Compound, Symmetry, Method, Remark, Result, observed
AcPO4, P6222, HSE06, -, calculated minimum direct energy gap 6.68 eV, -
B3Ba2ClS6, "P-6, #174", HSE06, -, calculated minimum direct energy gap 3.57 eV; mass density 2.57 g/cm^3, -
half-Heusler RuSbTa, -, r²SCAN, -, calculated minimum direct energy gap 2.15 eV, -
Cd3O12Si3Tb2, "Ia-3d, #230", PBEsol, 4f levels left out, calculated minimum direct energy gap 2.45 eV, -
HgAl2Se4, Fd-3m, HSE06, -, calculated minimum direct energy gap 1.46 eV, -
HfS2, P63mc, HSE06, -, calculated minimum direct energy gap 2.81 eV, -
Hg2(CN)Cl, P4mm, HSE06, -, calculated minimum direct energy gap 1.94 eV, -
PbTe2Zn, "P3m1, #156", HSE06, -, calculated minimum direct energy gap 1.26 eV, -
HO3Sb, "Cc, #9", HSE06, -, calculated minimum direct energy gap 3.22 eV, -
K2S3Ti, "Imm2, #44", r2SCAN+rVV10, -, calculated minimum direct energy gap 1.74 eV, -
F2H4N2Sn, "C2/m, #12", HSE06+D3, -, calculated minimum direct energy gap 4.88 eV; mass density 3.76 g/cm^3; energy relative to competing phases -11 meV/atom, -
ordered Mg0.2Cd0.8Se, "I-4, #82", HSE06, -, calculated minimum direct energy gap 1.94 eV, -
AlB2InO6, "R-3, #148", HSE06, -, calculated minimum direct energy gap 6.10 eV; mass density 4.73 g/cm^3; energy relative to competing phases 7 meV/atom, -
CdNa2S4Sn, "I-42m, #121", HSE06, -, calculated minimum direct energy gap 2.73 eV, -
LaSe3Tl, "P2_1/m, #11", r2SCAN+rVV10, -, calculated minimum direct energy gap 0.86 eV, -
N2TeTh2, "I4/mmm, #139", HSE06, -, calculated minimum direct energy gap 2.40 eV; mass density 9.38 g/cm^3; energy relative to competing phases -368 meV/atom, "density = 9.44 g/cm³ (U2N2Sb type, X-ray density, X-ray diffraction)"
AgCdI3, "Cc, #9", HSE06, -, calculated minimum direct energy gap 2.93 eV; mass density 4.80 g/cm^3; energy relative to competing phases 16 meV/atom, -
Ag2Cs2Te4Zr, "P4_2/mcm, #132", HSE06, -, calculated minimum direct energy gap 2.37 eV, -
AlBi2InS5, "P3m1, #156", optB86b-vdW, -, calculated minimum direct energy gap 0.71 eV, -
half-Heusler TiIrAs, F-43m, HSE06, -, calculated minimum direct energy gap 1.55 eV, -
BiBr4ITl2, "Pnma, #62", HSE06, -, calculated minimum direct energy gap 2.65 eV, -
BaCdAsI, P-3m1, HSE06, -, calculated minimum direct energy gap 1.21 eV, -
O3SbTl, "R-3, #148", HSE06, -, calculated minimum direct energy gap 3.39 eV, -
Na2O6TeZr, "R-3, #148", HSE06, -, calculated minimum direct energy gap 4.73 eV; calculated band gap with SOC 4.62 eV, -